Computed values

- LuO8V2Y (I-4, no. 82): PBE mean atomic volume 11.8 Å³/atom
- Hf3ZrN4 (Imm2): PET-OMat-S (machine-learned potential) mean atomic volume 11.8 Å³/atom